* orthorhombic Ni₂GaAs (nickel gallium arsenide) [Pmn2₁], under uniaxial strain of +2% in the [010] direction: DFT (PBE) density of states within about 0.2 eV of the Fermi level 0.387 states/eV per atom, energy relative to the unstrained cell 1.528 meV/atom, uniaxial stress, positive in tension 1.658 GPa